cubic Laves phase SrPd2 [Fd-3m] / LDA / heat of formation -0.71 eV atom⁻¹
Mg2CdZnSe2S2 [Amm2] / r²SCAN+D3(BJ)-ATM (remark: doubtful: it includes the strain energy of another functional's geometry) / heat of formation -1.20 eV atom⁻¹
GaAl2BAs4 [Amm2] / LDA / heat of formation -0.19 eV atom⁻¹
NiVF6 [R-3] / r²SCAN+rVV10 (remark: not the ground state; doubtful: the run may have ended in a false, metastable or unconverged electronic or spin state) / heat of formation -2.81 eV atom⁻¹
SrCa3Pt4Ga2 [C2] / MACE-MPA-0 (machine-learned potential) / heat of formation -0.93 eV atom⁻¹
NaTlSeS2 [Cc] / PET-MAD-S 1.6 (machine-learned potential) / heat of formation -0.55 eV atom⁻¹
CaNi2PdZn2 [P-3m1] / HSE06 / heat of formation -0.29 eV atom⁻¹
Pt2PdSi [Fmmm] / vdW-DF3-opt1 (remark: doubtful: it includes the strain energy of another functional's geometry) / heat of formation -0.52 eV atom⁻¹
boron monoselenide (BSe) [R-3m] / RPA@r²SCAN / heat of formation -0.29 eV atom⁻¹
RbPCl6 [C2/m] / PET-MAD-S 1.6 (machine-learned potential) / heat of formation -1.10 eV atom⁻¹
ZrTi2TaN4 [R3m] / r²SCAN / heat of formation -1.69 eV atom⁻¹
RbAgS [P4/nmm] / revTPSS / heat of formation -0.58 eV atom⁻¹
AgIn [Amm2] / r²SCAN+SOC (remark: doubtful: it includes the strain energy of another functional's geometry) / heat of formation 0.00 eV atom⁻¹
cesium tetrafluoroaluminate (CsAlF4) [P4/mmm] / r²SCAN / heat of formation -3.65 eV atom⁻¹
Sc4LaBi3O12 [P1] / PBEsol / heat of formation -2.71 eV atom⁻¹
SrYAlGa3 [R3m] / r²SCAN / heat of formation -0.48 eV atom⁻¹
Rb2InLaS4 [P2/m] / SevenNet-l3i5 (machine-learned potential) / heat of formation -1.36 eV atom⁻¹
InAl3As4 [I-42m] / HSE06 (remark: doubtful: it includes the strain energy of another functional's geometry) / heat of formation -0.57 eV atom⁻¹
CuZrSn [P6_3mc] / r²SCAN / heat of formation -0.43 eV atom⁻¹
SrNiF6 [R-3m] / LDA / heat of formation -2.65 eV atom⁻¹
L10 NiPt [P4/mmm] / PBEsol / heat of formation -0.09 eV atom⁻¹; vs experiment: Pt0.5Ni0.5 (alloy, Fm-3m): formation enthalpy = -9.264 kJ/mol (298 K, solid solution, from solid Pt and Ni)
Al2Ge [P6_3/mmc] / r²SCAN (remark: doubtful: it includes the strain energy of another functional's geometry) / heat of formation 0.19 eV atom⁻¹
Co3Pt6NiPd2 [P-1] / r²SCAN / heat of formation -0.09 eV atom⁻¹
V2PtC [R3m] / MS2 (remark: doubtful: it includes the strain energy of another functional's geometry) / heat of formation -0.55 eV atom⁻¹
GaAl3P2Sb2 [Cm] / LDA (remark: doubtful: it includes the strain energy of another functional's geometry) / heat of formation -0.30 eV atom⁻¹
AlY4Ga3 [P4/mmm] / HSE06 (remark: doubtful: it includes the strain energy of another functional's geometry) / heat of formation -0.61 eV atom⁻¹
K2CdThTeS3 [Pm] / r²SCAN+D4 / heat of formation -1.58 eV atom⁻¹
ZrTiC2 [P-3m1] / AM05 / heat of formation -0.74 eV atom⁻¹
Hf2SnS4Se2 [Cm] / HSE06+D3(BJ) / heat of formation -1.32 eV atom⁻¹
Sc2SnSi3O11 [P1] / PBEsol (remark: doubtful: it includes the strain energy of another functional's geometry) / heat of formation -2.72 eV atom⁻¹
Mg4ZrSnO8 [P2/m] / r²SCAN / heat of formation -2.83 eV atom⁻¹
BaAuGaGe2 [I-4m2] / rev-vdW-DF2 (remark: doubtful: it includes the strain energy of another functional's geometry) / heat of formation -0.47 eV atom⁻¹